DFT results

According to r²SCAN, Ba2MgNa6 [C2/m, no. 12] has an E_form of 0.02 eV atom⁻¹. According to r²SCAN, Mn3Ni [P63/mmc, no. 194] has an E_form of -0.12 eV atom⁻¹.